First-principles data

Formula	Symmetry	Method	Remark	Energy of mixing from Mo4FeCoB4 and Cr4FeCoB4 in the P4/m structure [meV/atom]
B4 Co1 Cr2 Fe1 Mo2	P2/m, monoclinic	DFT-PBEsol	doubtful: it includes the strain energy of another functional's geometry	29.80